Simulation summary

| Crystal | Symmetry | Case | Functional | Remark | Result |
|---|---|---|---|---|---|
| PdCuAl2(110) surface | #225 | 12.7 Å thick | r²SCAN+SOC | - | D(E) averaged from about 0.2 eV below to about 0.2 eV above E_F 0.280 states/eV per atom |
| InAl3As2Sb2 | #115 | - | GW (G₀W₀@HSE06) | - | calculated max. energy gap near E_F 1.680 eV; calculated HOMO-LUMO gap 1.680 eV |
| InSn | #141 | - | WC | - | average v_F 11.85 10⁵ m/s |
| LaInAl | #157 | Ag at the In position, 1 out of 9 | r²SCAN+SOC | doubtful: it includes the strain energy of another functional's geometry | energy of substitution 0.51 eV |
| Hf3Cu | #123 | - | DFT (r2SCAN) | - | enthalpy of formation -0.07 eV/atom |
| Hf4CoAg | #123 | Cd at the Ag position, 1 out of 4 | DFT (r2SCAN) | - | D(E) averaged from about 0.4 eV below to about 0.4 eV above E_F 0.609 states/eV per atom; spin polarization P close to the Fermi level -4.74 %; cell spin magnetic moment 3.838 μB; largest atomic spin magnetic moment 1.404 μB |
| InGa3Se4 | Pm-3m | - | hybrid DFT (HSE06) | - | enthalpy of formation -0.38 eV/atom |
| BaHOBr(010) surface | #62 | 10.8 Å thick | HSEsol+SOC | - | calculated direct gap E_g,dir 5.249 eV |
| hexagonal Laves phase HfFe2 | - | - | MACE-MPA-0 (machine-learned potential) | - | average volume per atom 14.3 Å³/atom |
| In4Ga3Sb7 | Imm2 | Ti substituting for In (site 1 of 4), 1 in 8 | DFT (PBEsol) | doubtful: the moment doesn't fit the electron count, so bands are partly filled on this k-mesh | cell spin magnetic moment 0.557 μB; largest atomic spin magnetic moment 0.484 μB |
| Sn2PtS6 | #12 | - | HSE06+D3 | - | average volume per atom 22.0 Å³/atom |
| BaZn2Bi2 | I4/mmm | - | optPBE-vdW | - | D(E) averaged from about 0.4 eV below to about 0.4 eV above E_F 0.257 states/eV per atom |
| MoCrP4 | #8 | - | DFT (PBEsol) | - | average volume per atom 13.3 Å³/atom |
| W2Mo7Pt3 | Pm | - | optB88-vdW | - | D(E) averaged from about 0.4 eV below to about 0.4 eV above E_F 0.826 states/eV per atom |
| HfPdAgIn | #216 | - | PET-OMAD-S (machine-learned potential) | - | B_0 133 GPa |
| Cd2Hg2STe3(11-20) surface | #160 | 9.0 Å thick | DFT (r2SCAN) | - | average distance from each atom to its closest neighbor 2.670 Å; slab thickness between the outermost nuclei 7.611 Å; shortest nearest-neighbor distance 2.456 Å |